Calculated properties

| compound | symmetry | case | theory | remark | result |
|---|---|---|---|---|---|
| Co3CdN(110) surface | No. 221 | 2 Co termination above CoCdN | DFT (r2SCAN) | - | work function 4.22 eV |
| alpha-Al2O3 | No. 167 | Cl_{O}–Cl_{O} complex | PBE0 | - | binding energy (positive if they attract) (Cl_O(+1) + Cl_O(+1) → Cl_O–Cl_O(+2)) 0.10 eV |
| Zn4B6O13(110) surface | No. 217 | a half-occupied layer of B termination above 2 O, from the bulk band edges | hybrid DFT (HSE06) | - | ionization potential 8.75 eV |
| RbGdSe2 | R-3m | (10-11) surface, ending in half a plane of Rb over Se | r2SCAN+rVV10 | - | tensile surface stress averaged over directions 0.4 N/m |
| Ca11InSb9(100) surface | No. 45 | 2 Ca termination above Sb, from the bulk band edges | hybrid DFT (HSE06) | - | electron affinity 2.50 eV |
| anti-Ruddlesden-Popper Ca4Sb2O | I4/mmm | (101) surface, ending in half a plane of CaO over Ca, from the bulk band edges | hybrid DFT (HSE06) | - | ionization potential 3.00 eV |
| K2SnBr6(101) surface | No. 128 | Br termination above KBr, from the bulk band edges | r2SCAN+rVV10 | - | electron affinity 4.82 eV |
| PuSe2Br2 | No. 2 | - | r2SCAN+rVV10 | - | layer electron affinity 5.65 eV; layer net moment 4 μB per formula unit; layer thickness between outermost nuclei 4.33 Å; layer spacing in the crystal 6.57 Å; shortest contact between layers 3.56 Å |
| Y5Pd2In4 | No. 55 | single tin impurity atom | DFT (r2SCAN) | it replaces In | heat of solution at saturation 0.28 eV; change of volume 0.1 Å³ per solute atom |
| GaCrNbO6(110) surface | No. 102 | 3 O termination above Ga2Cr2Nb2O6, from the bulk band edges | DFT (r2SCAN) | - | ionization potential 6.37 eV |
| Sn2OF2(010) surface | No. 12 | Sn termination above 2 F, from the bulk band edges | r2SCAN+rVV10 | - | ionization potential 5.65 eV |
| B-Ta2O5 | No. 15 | H_{O}, site 8f at 0.11 0.45 0.97, in the growth that favours it most | r2SCAN with HSE06 band edges | further charges may be stable | formation energy with Fermi level in mid gap -0.24 eV |